Calculated properties

According to HISS, boron replacing carbon in β-carborundum (overall spin moment 1 μB when the defect charge is 0, 0 μB when it is -1) (remark: such values missed their lab check) has a full width at half maximum of the emission band at 0 K for electron capture at charge 0 of 0.50 eV.
At the ωB97M-V/SMD//B3LYP-D4 level, cleavage of SiF3-SiH2PH2 at its Si-Si bond by HF2⁻ in water, as a cluster model for phosphorus-doped silicon (3 additional explicit H₂O, etchant at 1 mol L⁻¹, associative reaction path) (remark: this method missed its lab check; no saddle was found, so a constrained structure stands in for it) shows an electronic energy change from the separated reactants to the first transition state (forming the Si-F bond) of -28.2 kJ/mol.
According to r2SCAN + T-matrix and Boltzmann transport, hydrogen replacing oxygen in monoclinic zirconium(IV) oxide (P21/c, #14) (threefold-coordinated O site, -1 charge state, free-carrier scattering neglected, defect concentration 1×10²⁰ cm⁻³, lattice parameters a < b < c) (remark: this method missed its lab check on dopants that give free carriers; the defect's scattering is probably a little low; the change in the bonds probably reaches beyond the atoms calculated; the host's anharmonic force constants fit less well than usual; sensitive to a small gap between the defect's levels) has a κL along a at 300 K of 9.14 W m⁻¹ K⁻¹, a κph (∥ b, T = 300 K) of 10.3 W m⁻¹ K⁻¹ and a lattice thermal conductivity perpendicular to the ab plane at 300 K of 8.14 W m⁻¹ K⁻¹.
According to HSE06, P on Si's site next to P on Si's site in beta-Si3N4 (P63/m) (net spin 1 μB at charge +1 and 0 μB at charge 0, in a metastable form at charge +1) (remark: it has rearranged away from the named sites; one charge is never the lowest (negative U); such energies were too low in their lab check) has a vertical emission energy for radiative electron capture at charge state +1 of 2.53 eV, an E_opt (vertical), electron photoionization to the conduction band from charge 0 of 5.31 eV, a vertical PL energy, valence band hole captured by the defect at q = 0 of 0.46 eV and a Franck-Condon photoionization energy for hole release from charge +1 of 3.24 eV.
According to r2SCAN, near-interfacial H_i defect in an a-La2O3/a-HfO2 stack (5.3 Å deep in the a-La2O3 layer measured from interface 2, with bonds to 1 La and 1 O when charged +1, and to 3 La when charged -1) (remark: one site in one model; includes a wider rearrangement of the stack; the H stays a proton, with its electrons on the stack's own atoms; the same calculation in HSE06 missed its lab check) has an effective correlation energy U (negative for negative-U behavior), charge state 0 of -2.58 eV.
According to HSE06, a sulfur–vacancy defect pair (S(O)–v(Si)) in α-quartz silicon(IV) oxide (P3221, #154) (charge +1, spin 1/2, about C1 symmetry, nucleus: O with 2 Si at 1.61 to 1.62 Å, 3.5 Å from the atom with the most spin) (remark: this charge is never the stable one) has an isotropic ¹⁷O hyperfine constant A_iso of -6.50 MHz, a ¹⁷O dipolar hyperfine coupling T (A∥ = a_iso + 2T) of -0.90 MHz, an eQV_zz/h at the ¹⁷O nucleus of -5.45 MHz, an EFG asymmetry (Vxx − Vyy)/Vzz of 0.23, a site spin magnetisation (Voronoi-cell integration) of 0.012 electrons and a s-projected spin magnetization within the atom's PAW sphere of 0.001 electrons.
According to r2SCAN+rVV10, GaMe3 adsorbed on GaAs(110), with one OH on each top Ga and one H on each top As (undissociated, 0.74 molecules/nm²) (remark: the surface is metastable, as it has a lower form; at best metastable, as a reacted form is lower in r2SCAN+rVV10) has a net Bader charge of the adsorbate of -0.06 e and a change in vacuum level on adsorption of 0.32 eV.
At the r2SCAN+rVV10 level, the short-circuited CoSi2(111)/wz-Al0.67Sc0.33N(0001)/CoSi2(111) heterostructure with each electrode terminated by its Si plane (8 cation planes thick, ordered alloy with zigzag chains of the rarer cation, fluorite-type CoSi2 strained to fit the film, abrupt single-domain model, polarized from bottom to top, with one N vacancy in the outermost layer at the top interface, one per 83 Å², neutral cell) (remark: not checked against measurements; an electrode reconstructed) shows a relaxed vacancy–Si nearest-neighbor distance of 2.63 Å, a relaxed vacancy–Sc nearest-neighbor distance of 2.24 Å and a relaxed vacancy–Al nearest-neighbor distance of 1.96 Å.
According to LDA, polar orthorhombic (Pca21) HfO2 with Tm on 6.25% of the cation sites and compensating vacancies on 1.56% of the O sites (stress-free, one quasi-random Hf30Tm2O63 cell) (remark: not checked against measurements) has an a lattice parameter of 5.191 Å, a lattice parameter b of 4.990 Å and a unit-cell dimension along the c axis of 5.023 Å.
According to r2SCAN+rVV10, Hf0.25Zr0.75O2:Si (Pca2₁, Si on 3.12% of cation sites) (fully relaxed at zero stress, one Zr24Hf7SiO64 special quasirandom structure, uniform switching path that exchanges the polar and spacer layers) (remark: not checked against measurements; another path to the same state is lower) has a barrier height for polarization switching of 76.9 meV per formula unit.
At the r2SCAN+rVV10 level, the band of the symmetric C-H stretch of CH3 bonded to Al (one mode per cell) at the reacting site after the step AlMe2* → AlMe* + Me* (earlier: AlMe3 monomer dissociates at its bond to Me) on bare amorphous InGaZnO4 (1.2 nm² cell) (remark: one small patch, and a learned potential made the glass; the product may have lower forms) shows a d_avg of the bonds involved in the stretching mode of 1.096 Å and a Cartesian force constant of the bonded pair projected onto the bond axis of 29.7 eV/Å².
At the LAK on r2SCAN geometries level, an In atom (bonded to 5 O; 3.56 Å from the defect) at interstitial H (charge -1; as H on metal; nearest metals In at 1.8 Å, In at 2.3 Å, Ga at 2.5 Å, In at 3.2 Å and Ga at 3.5 Å) in amorphous InGaO_x (In/Ga = 2/1) (remark: such values missed their lab check, which had only other elements; a learned potential made the glass; usually not the lowest form at this charge) shows an indium-115 quadrupolar coupling C_Q of 362 MHz.
At the HSE06 level, Ta on Zn's site in MgZnO2 (Pmc21) (an ordered alloy) (remark: this charge state isn't settled) shows a nearest-neighbor Ta-O distance (charge state +3) of 1.88 Å, a Δr(Ta) from the lattice site, q = +3 of 0.25 Å, a nearest-neighbor Ta-O distance (charge state +2) of 1.88 Å, a Δr(Ta) from the lattice site, q = +2 of 0.24 Å, a nearest-neighbor Ta-O distance (charge state +1) of 1.86 Å and a Δr(Ta) from the lattice site, q = +1 of 0.18 Å.
At the r2SCAN on HSE06 geometries level, a beryllium–silicon defect pair (Be(B)–Si(B)) in h-boron nitride (P63/mmc, #194) (at the measured lattice, charge +1, spin 1/2, about C1 symmetry, nucleus: N with 3 B at 1.42 to 1.45 Å, 2.45 Å from the atom with the most spin) (remark: in a test radical the isotropic part was over 25% off the all-electron value) shows an a_iso(¹⁴N) of 2.50 MHz and a ¹⁴N dipolar HFCC A_dip (A∥ = A_iso + 2A_dip) of 2.34 MHz.
According to ωB97X-D3(BJ), the gas-phase reaction MoH2Cp2 + Si(NH2)4 → MoH(NHSi(NH2)3)Cp2 + H2 (second reactant: a molecular model of an amino group; surface modeled: silicon nitride) has a Mo–H bond distance (reacting bond, first reactant) of 1.67 Å, a Mayer bond order of the reacting Mo-H bond in the first reactant of 0.84, an atomic charge of Mo in the first reactant from Hirshfeld population analysis of 0.35 e, a second reactant's reacting H–N bond length of 1.01 Å and a Mayer's bond order for the reacting hydrogen-nitrogen bond in the second-listed reactant of 0.95.
At the RPBE on r2SCAN geometries level, an Au atom dissolved interstitially in amorphous W36Si14N50 (inserted into the largest voids, then relaxed, average over sites) (remark: the same calculation in r2SCAN missed its lab check; a learned potential made the glass; other atoms move most in some hops; the glass settled further at some sites; single hops understate the barrier to diffusion) shows a smallest single-jump activation barrier of 1.14 eV and a saddle-point energy of the lowest-barrier hop relative to bulk Au of 2.65 eV.
At the r2SCAN+rVV10 level, a freestanding HfO2 membrane with (111) faces and 5 cation layers, derived from the monoclinic P21/c polymorph (HCl uptake: 3 per 49 Å² per face) (remark: the same calculation in HSE06 missed its lab check; sensitive to the arrangement of H; the k-mesh can miss a band edge) shows an ionization energy (IE) from the bulk VBM to the mean vacuum level of the two faces of 9.06 eV.
At the PBEsol on rescaled r2SCAN geometries level, the bound Ar–vacancy pair, with the vacancy on the Ta site, in cubic tantalum(IV) carbide (Fm-3m, #225) (6 C and 12 Ta around the argon atom) (remark: not checked against measurements; the small cell strains the interstitial, raising its energy) shows an interstitial Ar–vacancy binding energy without zero-point correction (positive = attractive) of 6.35 eV and a trapping energy of interstitial argon at the vacancy (positive if trapping is favourable, including r2SCAN zero-point energy) of 6.35 eV.
At the RPBE ΔSCF on r2SCAN+rVV10 geometries level, a surface Pt atom (bonded to 9 Pt, and to C of the adsorbate; 0.2 Å above the adsorbate-free surface's top heavy atom; one of 2 alike) beside reacted GaMe3 (split into CH3Ga (on Pt) and 2 × CH3 (on Pt)) on adsorbate-free Pt(111) (θ = 0.94 nm⁻²) (remark: its lab check passed, but had no case like this; other products may be lower) shows a Pt 4f7/2 core-level binding energy (CLBE, Fermi-level reference, aligned to one measured peak) of 71.44 eV and a Pt 4f7/2 CLS relative to the substrate component of 0.38 eV.
According to RPBE, molybdenum diffusing through bulk ruthenium (remark: the same calculation in r2SCAN missed its lab check) has an Arrhenius activation energy for diffusion, including any point-defect formation term of 4.90 eV.
According to RPBE//rev-vdW-DF2, SiHCl3 adsorbed on Si-terminated Mo3Si(110) precovered with 3.0 CO per nm² (1.35 nm² cell) (remark: the same calculation in rev-vdW-DF2 missed its lab check on clean surfaces) has an adsorption energy, with more negative values meaning stronger binding of 0.24 eV and an E_ads − E_ads(clean surface), positive if weaker of 0.04 eV.
According to r2SCAN, Co substituting for Sc at the Σ11 (113)[1-10] symmetric tilt grain boundary in L12 Al3Sc (1.81 solute atoms per nm²) (remark: the functionals differ on the solute's moment) has a m_Co, magnetic moment of the Co solute of 1.06 μB.
According to DD-PBE0 on HSE06 geometries, a boron–nitrogen defect pair (B(C)–N(C)) in diamond (carbon) (charge -1, spin 1/2, about Cs symmetry, nucleus: N with 2 C at 1.45 Å and 1 B at 1.52 Å, part of the defect, 2.0 Å from the atom with the most spin) has an a_iso(¹⁴N) of 92.4 MHz, a ¹⁴N dipolar HFCC A_dip (A∥ = A_iso + 2A_dip) of 12.0 MHz, an e²Qq/h (¹⁴N) of -4.06 MHz and a site spin magnetisation (Voronoi-cell integration) of 0.210 electrons.
At the harmonic transition-state theory on r2SCAN+rVV10//rev-vdW-DF2 level, AlClF* → AlF* + Cl* on the Al-terminated Ni2Al3(10-11) surface (remark: the same calculation in rev-vdW-DF2 missed its lab check on barriers) shows a log₁₀ of the forward rate constant kf (s⁻¹) at 200 °C of 9.9, a log₁₀ of the forward rate constant kf (s⁻¹) at 300 °C of 10.4, a log₁₀ of the forward rate constant kf (s⁻¹) at 400 °C of 10.7 and a log10(k_rev/s⁻¹) at 300 °C, per site at unit coverages of 6.5.
According to r2SCAN, heavily Mg-doped 4H-SiC (P6_3mc) with 2.78% substitution on the C sublattice (1.3×10²¹ cm⁻³) (periodic array of neutral dopants, site beside 4 Si (quasi-cubic), at the undoped r2SCAN lattice, site symmetry 1, no spin-orbit coupling) (remark: not checked against measurements; another form is close in energy, and other methods may prefer it) has a hole–dopant coupling strength (RMS matrix element × cell volume, Δk = 0.79 Å⁻¹, 0.27 eV from the VBM) of 89 eV Å³.
According to RPBE on r2SCAN+rVV10 geometries, a zero-bias MIM junction of FE ZrO2(001) (Pca2_1) with Mo(110) on both sides (8 cation planes thick, bcc Mo strained to fit the film, abrupt single-domain model, polarization counted from cubic fluorite, with 1/2 O removed for each outermost cation at its top interface, at the top electrode) (remark: the same calculation in r2SCAN+rVV10 missed its lab check; includes any change in the interface's bonding) has a ferroelectric modulation of the electron barrier height (polarisation away from minus towards the electrode) of 0.27 eV.
At the r2SCAN level, an In atom (with a share of the trapped electrons; neighbours O at 2.18, 2.18, 2.18 and 2.31 Å; nearest metal In at 2.84 Å; 3.67 Å from the defect) at an O vacancy holding one H (charge -1; as H on metal; the missing O was bonded to 1 In, 1 Ga and 1 Zn; nearest metals Zn at 1.9 Å, Ga at 1.9 Å, In at 2.2 Å, Ga at 3.2 Å and In at 3.7 Å) in amorphous InGaZnO_x (In/Ga/Zn molar ratio 3/2/1) (remark: not checked against measurements; a learned potential made the glass; metals trap two of the electrons, and in HSE06 such forms are almost never as stable as charge +1; without the cell's charged background, about 0.2 eV higher per unit of positive charge; with the core hole its sign may differ) shows an initial-state In 1s core-level binding energy shift relative to the In average in the defect-free film of 0.47 eV and an initial-state contribution to the In 1s binding energy shift, referenced to the same atom with no defect present of 0.43 eV.
According to CCSD(T) with measured sublimation enthalpies, the reaction Rh(acac)(cod)(g) + 67/2 O3(g) → Rh(s) + 13 CO2(g) + 67/2 O2(g) + 19/2 H2O(g) (acac: acetylacetonate, cod: 1,5-cyclooctadiene) has a ΔrH(298 K) of -125.93 eV.
According to HSE06, a silver–lithium defect pair (Ag(Zn)–Li(Zn)) in wurtzite zinc monoxide (P63mc, #186) (lowest formation energy configuration for each q) (remark: not checked against measurements) has a minimum principal component of the elastic dipole tensor for q = 0 (positive = expansive) of 1.7 eV, a P2 (q = 0), elastic dipole tensor eigenvalue with P1 ≤ P2 ≤ P3 (positive for expansion) of 2.8 eV and a maximum eigenvalue of the elastic dipole tensor Pij for q = 0 (positive = expansive) of 6.5 eV.
According to DD-r2SCAN, Li on Al's site next to Zn on Al's site in wurtzite AlN (P63mc) (in its lowest form at each charge) (remark: not checked against measurements) has a lowest diagonal component of the elastic dipole tensor in its principal axes, for charge state -1 and a Fermi level at the valence band edge (positive if it swells the crystal) of 2.6 eV, a second-largest principal value of the elastic dipole tensor Pij at q = -1 with the Fermi level at the valence band edge (positive sign for expansion) of 14.8 eV and a largest principal elastic dipole component, q = -1, Fermi level referenced to and set at the VBM (positive sign for lattice dilation) of 17.8 eV.
According to DD-PBE0 on HSE06 geometries, a sodium–sodium defect pair (Na(Sr)–Na(Sr)) in antiferrodistortive strontium titanium trioxide (charge -1, spin 1/2, about C1 symmetry, nucleus: O with 2 Ti at 1.90 to 1.98 Å and 2 Sr at 2.69 to 2.73 Å, 2.72 Å from the atom with the most spin, mean of 2 alike) (remark: this charge is never the stable one; some of the distortion may be the host's own; the sign means little, as η is near 1) has an eQV_zz/h at the ¹⁷O nucleus of -1.28 MHz.
According to r2SCAN, an O atom (bonded to 3 In and 1 Zn; 3.71 Å from the defect) at interstitial H (charge +1; as a hydroxyl; nearest metals Zn at 2.2 Å, In at 2.6 Å, In at 2.7 Å, In at 2.7 Å and In at 2.9 Å) in amorphous InZnO_x (In/Zn = 1/1) (remark: not checked against measurements; a learned potential made the glass; without the cell's charged background, about 0.2 eV higher per unit of positive charge; with the core hole its sign may differ) has an initial-state O 1s core-level binding energy shift relative to the O average in the defect-free film of -0.09 eV and an initial-state contribution to the O 1s binding energy shift, referenced to the same atom with no defect present of -0.01 eV.